crystal & space group & system & method & IP [eV] \\
\hline
In2AlAs3 & I-4m2, #119 & (100)-oriented surface, 4.2 Å thin film & HSEsol & 5.66 \\